Computed values

We ran HSE06 ΔSCF on r²SCAN+rVV10 geometries on a surface Ga atom (bonded to 3 N, and to Cl of the adsorbate; 0.1 Å below the adsorbate-free surface's top heavy atom) beside reacted AlCl3 (split into AlCl2 (on Ga and N) and Cl (on Ga)) on clean GaN(10-10) slab (coverage 1.01 × 10¹⁴ cm⁻²) (remark: its lab check passed, but had no case like this; other products may be lower) and found that its Ga 2p3/2 core-level shift with respect to the substrate line is 1.08 eV.